Simulation summary

According to LAK on r2SCAN geometries, an O atom (bonded to 2 Ga and 1 Zn; 3.51 Å from the defect) at an O vacancy (charge 0; the missing O was bonded to 2 Ga and 2 Zn; nearest metals Ga at 1.2 Å, Zn at 1.8 Å, Zn at 1.9 Å, Ga at 2.6 Å and Ga at 2.9 Å) in low-density amorphous InGaZnO$_4$ (5.53 g/cm³) (remark: such values missed their lab check; a learned potential made the glass) has an electric quadrupole coupling constant C_Q of the O-17 nucleus of 4.53 MHz.
According to PBEsol on r2SCAN+rVV10 geometries, O in place of N at the 180° domain wall on (10-10) in wurtzite AlN (the zigzag inversion boundary IDB*, charge +1, one defect per 185 Å² of wall) (remark: not checked against measurements; uncorrected for its images' field, which can attract the wall) has a defect binding energy at the domain wall, where positive values favor binding of 0.131 eV and an absolute energy difference between the two domains of 0.000 eV.